Calculated properties

MgTe2F10 [#72] by hybrid DFT (HSE06) => calculated bandgap 6.70 eV
K2MgFeCl6 [#12] by hybrid DFT (HSE06) => calculated bandgap 3.94 eV
Cu2V7S12 [P-1] by hybrid DFT (HSE06) => calculated bandgap 0.00 eV
CaRhPdIn [F-43m] by hybrid DFT (HSE06) => calculated bandgap 0.00 eV
Zr3Se4 [#176] by hybrid DFT (HSE06) => calculated bandgap 0.00 eV
Au2NbVS4 [P-6m2] by hybrid DFT (HSE06) => calculated bandgap 0.37 eV
NaLiY2S4 [#74] by DFT (r2SCAN) => calculated bandgap 2.45 eV
PdAu6Zn2 [C2/m] by hybrid DFT (HSE06) => calculated bandgap 0.00 eV
AgZn2F6 [#12] by DFT (r2SCAN) => calculated bandgap 0.42 eV
C18H38N4O8 [#2] by r2SCAN+rVV10 => calculated bandgap 5.37 eV
W3Te4 [#148] by r2SCAN+rVV10 => calculated bandgap 0.00 eV
Zr4Co3Ge [#6] by DFT (r2SCAN) => calculated bandgap 0.00 eV
CuCo4FeSe8 [#216] by hybrid DFT (HSE06) => calculated bandgap 0.75 eV
AcRuSbO [#129] by hybrid DFT (HSE06) => calculated bandgap 0.00 eV
NiCu2Zn2 [#65] by DFT (r2SCAN) => calculated bandgap 0.00 eV
La3LuCu2O8 [#99] by hybrid DFT (HSE06) => calculated bandgap 2.10 eV
Pr3Rh4Sn13-type Yb3Co4Ge13 by DFT (r2SCAN) => calculated bandgap 0.00 eV
Hf2FeZn [P4/mmm] by DFT (r2SCAN) => calculated bandgap 0.00 eV
CsCaUI6 [#163] by r2SCAN+U => calculated bandgap 2.48 eV
Ba8IrCu2 [#12] by r2SCAN+rVV10 => calculated bandgap 0.00 eV
CsCo2Se3 [#63] by hybrid DFT (HSE06) => calculated bandgap 0.00 eV
Fr2KGdCl6 [#225] by hybrid DFT (HSE06) => calculated bandgap 6.35 eV
Cs2Zn5(HPO4)6·4H2O [P-1] by hybrid DFT (HSE06) => calculated bandgap 6.40 eV
TaTcRuSi [#216] by hybrid DFT (HSE06) => calculated bandgap 0.00 eV
CoAlCr4S8 [F-43m] by hybrid DFT (HSE06) => calculated bandgap 1.28 eV
Cu2CrTi3S8 [#166] by hybrid DFT (HSE06) => calculated bandgap 0.00 eV
β-rhodium(III) oxide by DFT (r2SCAN) => calculated bandgap 0.94 eV [measured: band gap 1.2 eV (III)]
NiRu3Sb12 [R-3] by hybrid DFT (HSE06) => calculated bandgap 0.00 eV
Ac2AsH2Cl [#164] by hybrid DFT (HSE06) => calculated bandgap 2.10 eV
NbPd3Al2 [#123] by DFT (r2SCAN) => calculated bandgap 0.00 eV
Ra3Am2MoO9 [P-3m1] by hybrid DFT (HSE06) => calculated bandgap 0.51 eV
C14H14O4 [#2] by hybrid DFT (HSE06) => calculated bandgap 3.48 eV